Calculations on HgPbSeTe (R3m, No. 160) with PBE0 (remark: doubtful: the step to a band edge, which was taken from another method's bands, may not hold here) yield a calculated direct gap Eg,dir of 1.549 eV.
With PET-OMat-S (machine-learned potential), we obtain for Pt₃IrAl₄ (R3, No. 146) (remark: without LO-TO splitting) a highest phonon wavenumber at q = 0 (without LO–TO splitting) of 352 1/cm.